HMg14N28W14 (#174) by r2SCAN meta-GGA → formation energy per atom -1.0 eV per atom